Calculated properties

crystal	symmetry	theory	bulk modulus [GPa]
HfTe2	P63/mmc	r²SCAN+D3(BJ)	31
Zr2TaNbN4	P-6m2	GGA-PBEsol	304
Ga1 In2 P1 Sb2	Cm	GGA-PBE	46
Sb6 Se1 Te8	Cm	PET-OMat-S+D3(BJ) (machine-learned potential)	28